gaseous SH⁻, singlet, anion of: sulfanyl radical; ωB97X-D3(BJ); R_S–H 1.344 Å